Calculated properties

Q: What does r2SCAN give for C₂N₄Sn [Pbcn]?
A: The atomic volume is 14.9 A^3/atom.